Simulation summary

| crystal | space group | functional | remark | formation energy [eV/atom] |
|---|---|---|---|---|
| CaZnGe | P-6m2 | DFT-LDA | doubtful: it includes the strain energy of another functional's geometry | -0.55 |
| ZnSb2 | P4_32_12 | HSE06 hybrid DFT | - | -0.11 |